- intermediate in the aqueous oxidation of the Si-Si bond of Si(SiH3)(OH)2-SiH3 (a cluster model of silicon) by H2O2 with H3O⁺, 3 further explicit waters, etchant at 1 mol/L, its parts already together, multistep oxidation; at this point: adduct: B3LYP-D4/C-PCM length of the Si–Si bond to the leaving group 2.346 Å
- amorphous InGaZnO4 of low density (5.24 g/cm³), O atom (bonded to 1 Ga and 2 Zn; 2.90 Å from the defect) at an O vacancy holding two H (charge +2; as one H on metal and a hydroxyl; the missing O was bonded to 2 Ga and 1 Zn; nearest metals Ga at 1.7 Å, Ga at 1.9 Å, In at 4.0 Å, Ga at 4.0 Å and Zn at 4.2 Å): LAK on r2SCAN geometries (remark: such values missed their lab check; a learned potential made the glass) ¹⁷O quadrupole coupling C_Q (eQV_zz/h) -4.67 MHz
- GaAs (001) (clean, c(4x4) beta reconstruction), reaction Zn(C2H5)2(g) → ZnC2H5* + C2H5* (dissociative adsorption) at the two atoms of one dimer (bare As and bare As), middle dimer of the dimer group, 1.28 nm² slab cell: r2SCAN+rVV10 (remark: other bonds change too; the saddle covers only part of the step) transition-state interatomic distance of the Zn–As bond made in the reaction 2.44 Å, transition-state interatomic distance of the C–As bond made in the reaction 2.36 Å, TS bond length of the Zn–C bond that is cleaved 2.26 Å, lower limit of the transition-state imaginary frequency 186 cm^-1
- polar orthorhombic (Pca21) Hf0.5Zr0.5O2 with La on 6.25% of the cation sites and compensating vacancies on 1.56% of the O sites, coherently strained (001) film, -3% biaxial, disorder represented by one Hf15Zr15La2O63 quasirandom cell, single ferroelectric domain, 1-axis long, 3-axis parallel to the fluorite-referenced polarization: r2SCAN+rVV10 (remark: not checked against measurements) elastic tensor component C11 425 GPa, elastic tensor component C22 357 GPa, elastic tensor component C33 396 GPa, elastic tensor component C23 155 GPa, elastic tensor component C13 152 GPa, elastic tensor component C12 192 GPa
- e + IrF3(NH2) → NH2 + IrF3+ + 2e (dissociative ionization, gas phase): r2SCAN-D4//ωB97X-D3(BJ) (remark: not checked against measurements; includes a large, rough spin-orbit shift; a ground state's spin is unsure) thermodynamic threshold energy at 0 K 13.99 eV
- unsupported (010) nanosheet comprising 6 cationic layers of antipolar Pbca-ZrO2, indexed with a = 10.1 Å, b = 5.3 Å, c = 5.1 Å, clean slab biaxially strained by -1.5%: r2SCAN+rVV10 (remark: not checked against measurements) cation layer 1 effective coordination number (layers numbered from the surface, mean of top and bottom) 5.1, cation layer 2 effective coordination number (layers numbered from the surface, mean of top and bottom) 6.8, cation layer 3 effective coordination number (layers numbered from the surface, mean of top and bottom) 6.8
- hydroxylated alpha-phase Al2O3 (0001) with 15.3 × 10¹⁴ bridging OH groups per cm², C atom (in C2H6AlO; bonded to 2 H, C and Al) of the adsorbed product of the step O-AlEt2* + H2O → O-AlEt(OH)* + C2H6 (earlier: AlEt3 monomer binds at O-H and loses Et as C2H6), at a coverage of 0.73/nm²: HSE06 ΔSCF on r2SCAN+rVV10 geometries (remark: not checked against measurements; the product may have lower forms) C 1s binding energy shift relative to C bonded to 2 H, C and Al in gas-phase triethylaluminum -1.49 eV
- adsorbed HCHO on N/Ti-terminated TiN(100): rev-vdW-DF2 (remark: this method missed its lab check on binding energies) adsorption Gibbs free energy ΔG_ads(T, p) at T = 200 °C and p = 10 Pa, harmonic approximation 0.00 eV, adsorption Gibbs free energy ΔG_ads(T, p) at T = 300 °C and p = 10 Pa, harmonic approximation 0.26 eV, adsorption Gibbs free energy ΔG_ads(T, p) at T = 400 °C and p = 10 Pa, harmonic approximation 0.51 eV
- an adlayer of SiF on Si-terminated ZrSi2(021) (axes c < a < b), 0.92 nm² cell: RPBE//rev-vdW-DF2 (remark: not checked against measurements; the surface itself rearranges) mean energy of formation per adspecies at a surface density of 12.0 nm⁻², relative to HF(g), SiH4(g) and H2(g) -0.64 eV
- an O vacancy holding one H in amorphous In-Ga-Zn oxide (In:Ga:Zn = 1:4:1), charge 0, with H bonded to Ga at 1.60 Å, Ga at 2.07 Å, and 2.62 Å from the nearest O: DFT (r2SCAN) (remark: a learned potential made the glass) net Bader charge of H -0.39 e
- SiMe3F adsorbed on Ir(111), with a quarter layer of O in fcc hollows (2×2), adsorbed as the whole molecule, 0.98 per square nanometre: r2SCAN+rVV10 (remark: not checked against measurements) adsorption energy (negative if bound) -0.72 eV
- SiO2 on (001)-oriented Si, Si atom (bonded to 3 O at 1.62 to 1.64 Å and 1 Si at 2.48 Å; 1.2 Å from the defect's centre; 2.9 Å into the amorphous SiO2 from the interface) at an O vacancy (charge 0; 3.9 Å into the amorphous SiO2 from the interface) in a stack: PBEsol ΔSCF on HSE06 geometries (remark: atoms' shifts narrowly missed their lab check; one small model of the interface; the frozen core made Si's shifts 12% too large in test molecules; includes this model's interface dipole) binding-energy shift of the Si 2p photoemission line from its mean position in the defect-free Si interior 3.10 eV, initial-state component of the Si 2p binding-energy shift, referenced to the average peak position inside the pristine silicon 1.40 eV, final-state shift ΔE_FS(Si 2p) from the mean line inside defect-free Si 1.70 eV
- the gas-phase reaction Ga(NHtBu)3 → Ga(NHtBu)2 + NHtBu: ωB97M(2)//PBE0-D3(BJ) (remark: not checked against measurements) enthalpy of bond dissociation at 298 K 349.9 kJ/mol
- cleavage by aqueous HF2⁻ of the Si–N bond in the hydrogen-rich nitride or polysilazane cluster model SiH3-NHSiH3, 3 additional explicit H₂O, etchant at 1 mol L⁻¹, associative reaction path: LC-ωPBE-D3(BJ)/SMD//B3LYP-D4 (remark: this method missed its lab check; the change with temperature is unreliable; ωB97M-V's Si-N barriers are far below those from measured etch rates) log₁₀(k_TST/s⁻¹) per bond (80 °C, [etchant] = 1 M) 4.6
- O on an outer site of N in free-standing monolayer WSi2N4: r2SCAN+rVV10 (remark: such values missed their lab check) (-/+) transition level above the valence band 1.70 eV, (-/+) transition level below the conduction band 0.54 eV, Fermi-level position of the +1/-1 charge-state transition, with the vacuum level as zero -3.52 eV
- the gas-phase dissociation CF3CH2OH⁻ (in loosely held pieces) → OCH2CF3⁻ + H, parent molecule: 2,2,2-trifluoroethanol: ωB97M-V//ωB97X-D3(BJ) (remark: not checked against measurements; the ion is at best metastable) 0 K dissociation energy 1.69 eV
- diamond cubic Si [Fd-3m], B on Si's site next to a vacancy of Si, net spin 0 μB at charge +1 and 1 μB at charge 0: DFT (r2SCAN) (remark: the carrier changes its orbital on the way; a real capture probably passes through an excited state; from an extrapolated curve; such barriers missed their lab check, and real ones can be far lower) classical thermal barrier for electron capture from the 1D configuration-coordinate model, starting charge state +1 0.96 eV
- α-cristobalite SiO2(101) with 2.4 OSiMe3 and 2.4 OH per nm², band of the rock of CH3 bonded to Si (mixed with the antisymmetric Si-C stretch of CH3 bonded to Si; skeletal bend at Si bonded to three C and O; the 2nd highest in wavenumber of 3 such; 8 modes per cell), 1.6 nm² cell: r2SCAN+rVV10 (remark: such values missed their lab check in r2SCAN+rVV10; one of several forms of this termination) lowest harmonic frequency in the band 758 cm^-1, upper end of the band's harmonic frequency range 777 cm^-1
- wurtzite ZnO(10-10) with 17.9 H/nm² adsorbed on the bare surface, reaction H(g) → H(surface), 1.34 nm² supercell: r2SCAN+rVV10 (remark: not checked against measurements; a rebuilt layer, which a real surface needn't reach) mean energy of reaction for building up this coverage from zero -2.49 eV
- parallel WS2 bilayer whose stacking order changes from AbA BcB to AbA CaC as one layer slides over the other, -1% equibiaxial strain, bottom-up stacking notation, uppercase anions: r2SCAN+rVV10 (remark: not checked against measurements) a (fixed at the monolayer value for the given strain) 3.142 Å, change in electrostatic potential difference across the slab (vacuum above minus vacuum below) 100.1 mV, switchable 2D sheet polarization (half the size of the change in dipole per area normal to the plane) 0.443 pC/m, layer-layer binding energy 21.84 meV/Å², sliding barrier ΔE 13.24 meV per unit cell, interlayer sliding barrier per unit area 1.548 meV/Å²
- rutile SnO2, La_Sn defect: DFT (r2SCAN) nearest-neighbour La–O distance, charge state 0 2.25 Å, lanthanum displacement from the lattice site in the 0 charge state 0.36 Å, nearest-neighbour La–O distance, charge state -1 2.27 Å, lanthanum displacement from the lattice site in the -1 charge state 0.29 Å
- gaseous PF2Br⁻, doublet, anion of: bromodifluorophosphine: ωB97X-D3(BJ) maximum Hirshfeld spin population on a single F atom 0.08, integrated spin density on the Br atom (Hirshfeld partitioning) 0.03
- H2 adsorbed on Rh(111) precovered with 2.5 (EtCp) per nm², 1.57 nm² cell: rev-vdW-DF2 (remark: this method missed its lab check on clean surfaces; an adsorbed state may be short-lived; it may split as it lands; the clean surface's cell may differ in width; it binds differently on the clean surface) shift in adsorption energy vs. the clean surface (positive if weaker) 0.42 eV
- gas-phase dissociative electron attachment e⁻ + GaHMe → GaMe + H⁻: ωB97M-V//ωB97X-D3(BJ) (remark: not checked against measurements) thermodynamic threshold energy at 0 K 0.79 eV